First-principles data

DD-r2SCANH gives Pb substituting for Nb in Ba2LaNbO6 (C2/m) (1 in 4) a calculated widest gap in the density of states around E$_{F}$ of 3.715 eV, a calculated E$_{LUMO}$ − E$_{HOMO}$ of 0.000 eV, a M$_{tot}$ per cell of 1 μ_B and a largest local magnetic moment (spin contribution) of 0.186 μ_B.
optB88-vdW gives LaTaN2O (Pmc21) a calculated widest gap in the density of states around E$_{F}$ of 1.285 eV and a calculated E$_{LUMO}$ − E$_{HOMO}$ of 1.285 eV. As measured, LaTaN2O (phase not stated) has an optical gap of 2.0 eV (powder, diffuse reflectance onset).
CAM-B3LYP gives Mo$_{2}$SSe$_{2}$Te (No. 187) a calculated widest gap in the density of states around E$_{F}$ of 2.481 eV and a calculated E$_{LUMO}$ − E$_{HOMO}$ of 2.481 eV.
HSE06 gives Hf substituting for La (site 2 of 2) in La2W2O9 (P-1) (1 in 4) a calculated widest gap in the density of states around E$_{F}$ of 3.397 eV, a calculated E$_{LUMO}$ − E$_{HOMO}$ of 1.331 eV and a M$_{tot}$ per cell of 1 μ_B.
HSE06 gives GaCuBr$_{4}$ (No. 82) a calculated widest gap in the density of states around E$_{F}$ of 3.500 eV and a calculated E$_{LUMO}$ − E$_{HOMO}$ of 3.500 eV.
DD-RSH-CAM gives a neutral hydrogen interstitial defect (H$_{i}$) in FeNa$_{4}$O$_{3}$ (No. 9) (48-atom supercell) (remark: doubtful) a calculated widest gap in the density of states around E$_{F}$ of 1.180 eV.
HISS predicts that S substituting for O (site 1 of 4) in Zn2Si3O8 (C2/m) (1 in 24) has a calculated widest gap in the density of states around E$_{F}$ of 5.734 eV and a calculated E$_{LUMO}$ − E$_{HOMO}$ of 5.734 eV.
DD-r2SCANH gives a ruthenium atom occupying a magnesium lattice site (Ru$_{Mg}$) in MgC$_{2}$ (No. 136) (Ru doping level: 12.5%) a calculated widest gap in the density of states around E$_{F}$ of 4.071 eV and a calculated E$_{LUMO}$ − E$_{HOMO}$ of 4.071 eV.
PBEsol predicts that B-type Sc$_{2}$O$_{3}$ has a calculated widest gap in the density of states around E$_{F}$ of 3.490 eV and a calculated E$_{LUMO}$ − E$_{HOMO}$ of 3.490 eV. In the lab, Sc2O3 (cubic, Ia-3) shows a band gap of 6.0 eV.
DSH predicts that As substituting for Se in YSeF (P63/mmc) (1 in 8) (remark: doubtful: differences from other cells or methods may come from unequal k-meshes, smearings or other settings) has a calculated widest gap in the density of states around E$_{F}$ of 1.372 eV.
HSEsol predicts that BSi$_{2}$P (No. 122) has a calculated widest gap in the density of states around E$_{F}$ of 0.887 eV and a calculated E$_{LUMO}$ − E$_{HOMO}$ of 0.887 eV.
rVV10 gives a chlorine atom occupying a tellurium lattice site (Cl$_{Te}$) in W$_{2}$Se$_{3}$Te (No. 25) (1 out of 4) a calculated widest gap in the density of states around E$_{F}$ of 0.632 eV and a calculated E$_{LUMO}$ − E$_{HOMO}$ of 0.000 eV.
r²SCAN gives S substituting for Cl in Fr2PtCl6 (Fm-3m) (1 in 24) a calculated widest gap in the density of states around E$_{F}$ of 0.984 eV and a calculated E$_{LUMO}$ − E$_{HOMO}$ of 0.000 eV.
PBEsol+D3(BJ) gives Te substituting for Se in Cd4AsSe2I (I-42m) (1 in 8) a calculated widest gap in the density of states around E$_{F}$ of 0.317 eV and a calculated E$_{LUMO}$ − E$_{HOMO}$ of 0.317 eV.
HSE06 predicts that a lead atom occupying a gallium lattice site (Pb$_{Ga}$) (site 3 of 5) in AlGa$_{5}$P$_{4}$As$_{2}$ (No. 6) (Pb doping level: 10%) has a calculated widest gap in the density of states around E$_{F}$ of 0.808 eV and a calculated E$_{LUMO}$ − E$_{HOMO}$ of 0.000 eV.
HSE06 predicts that a mercury atom occupying a cadmium lattice site (Hg$_{Cd}$) in CdMg$_{2}$Se$_{2}$Te (No. 8) (1 out of 6) has a calculated widest gap in the density of states around E$_{F}$ of 2.626 eV and a calculated E$_{LUMO}$ − E$_{HOMO}$ of 2.626 eV.
r²SCAN predicts that a tellurium atom occupying a calcium lattice site (Te$_{Ca}$) in Al$_{2}$CaO$_{4}$ (No. 11) (1 out of 4) has a calculated widest gap in the density of states around E$_{F}$ of 2.522 eV and a calculated E$_{LUMO}$ − E$_{HOMO}$ of 2.522 eV.
r2SCAN+D3(BJ) predicts that a neutral N interstitial in Sc5InN6 (Pmmm) (48-atom cell) has a calculated widest gap in the density of states around E$_{F}$ of 0.532 eV and a calculated E$_{LUMO}$ − E$_{HOMO}$ of 0.532 eV.
r2SCAN+SOC predicts that a neutral indium-on-gallium antisite (In$_{Ga}$) in GaIn$_{2}$NaF$_{6}$ (No. 225) (40-atom supercell) has a calculated widest gap in the density of states around E$_{F}$ of 3.204 eV and a calculated E$_{LUMO}$ − E$_{HOMO}$ of 3.204 eV.
HISS predicts that a selenium atom occupying an oxygen lattice site (Se$_{O}$) (site 3 of 3) in Ta$_{2}$O$_{5}$ (No. 65) (Se doping level: 3.33%) has a calculated widest gap in the density of states around E$_{F}$ of 2.964 eV and a calculated E$_{LUMO}$ − E$_{HOMO}$ of 2.964 eV. Measurements on Ta2O5 (phase not stated) find a band gap of 4.0 eV (n-type).
TM predicts that a neutral Al vacancy (next to 3 As and 1 P) in Al2PAs (Pca21) (32-atom cell) has a calculated widest gap in the density of states around E$_{F}$ of 0.673 eV and a calculated E$_{LUMO}$ − E$_{HOMO}$ of 0.000 eV.
HSE06 gives a neutral sulfur-site vacancy (V$_{S}$) (4-fold site) in Bi$_{2}$S$_{3}$ (No. 2) (30-atom supercell) a calculated widest gap in the density of states around E$_{F}$ of 1.232 eV and a calculated E$_{LUMO}$ − E$_{HOMO}$ of 1.232 eV. In experiments on undoped Bi2S3 (phase not stated), the band gap is 1.3 eV (direct, approximate).
TASK gives Sc7InN8 (Pmmm) a calculated widest gap in the density of states around E$_{F}$ of 1.142 eV and a calculated E$_{LUMO}$ − E$_{HOMO}$ of 1.142 eV.
MVS predicts that RhTe$_{6}$Br$_{3}$ (No. 167) has a calculated widest gap in the density of states around E$_{F}$ of 1.775 eV and a calculated E$_{LUMO}$ − E$_{HOMO}$ of 1.775 eV.
HSE06 predicts that an oxygen atom occupying a nitrogen lattice site (O$_{N}$) (site 1 of 8) in Al$_{2}$InScN$_{4}$ (No. 156) (1 out of 32) has a calculated widest gap in the density of states around E$_{F}$ of 1.725 eV and a calculated E$_{LUMO}$ − E$_{HOMO}$ of 0.000 eV.
HSE06 predicts that a fluorine atom occupying an oxygen lattice site (F$_{O}$) in AgRbO$_{2}$ (No. 47) (1 out of 16) has a calculated widest gap in the density of states around E$_{F}$ of 0.973 eV, a calculated E$_{LUMO}$ − E$_{HOMO}$ of 0.973 eV, a M$_{tot}$ per cell of 1 μ_B and a largest local magnetic moment (spin contribution) of 0.228 μ_B.
HSE06 gives a lead atom occupying a sodium lattice site (Pb$_{Na}$) (site 1 of 2) in YAcNa$_{2}$Se$_{4}$ (No. 10) (1 out of 8) a calculated widest gap in the density of states around E$_{F}$ of 2.684 eV and a calculated E$_{LUMO}$ − E$_{HOMO}$ of 0.000 eV.
HSE06 predicts that a neutral nitrogen-site vacancy (V$_{N}$) (3-fold site) in SrGeN$_{2}$ (No. 14) (32-atom supercell) has a calculated widest gap in the density of states around E$_{F}$ of 1.222 eV, a calculated E$_{LUMO}$ − E$_{HOMO}$ of 1.023 eV, a M$_{tot}$ per cell of 1 μ_B and a largest local magnetic moment (spin contribution) of 0.114 μ_B.
HSE06 gives stannite SnCu$_{2}$MgS$_{4}$ a calculated widest gap in the density of states around E$_{F}$ of 1.579 eV and a calculated E$_{LUMO}$ − E$_{HOMO}$ of 1.579 eV. Experiment gives it a band gap of 1.6 eV.
HSE06 predicts that S substituting for Sb in LiMnSb (P4/nmm) (1 in 8) has a calculated widest gap in the density of states around E$_{F}$ of 1.065 eV and a calculated E$_{LUMO}$ − E$_{HOMO}$ of 0.000 eV.
DD-RSH-CAM predicts that a neutral Se vacancy in Pb4S2SeTe (Pm) (32-atom cell) (remark: doubtful) has a calculated widest gap in the density of states around E$_{F}$ of 0.390 eV and a calculated E$_{LUMO}$ − E$_{HOMO}$ of 0.390 eV.
HSE06 predicts that MgZnSe2 (I-42d) has a calculated widest gap in the density of states around E$_{F}$ of 3.029 eV and a calculated E$_{LUMO}$ − E$_{HOMO}$ of 3.029 eV.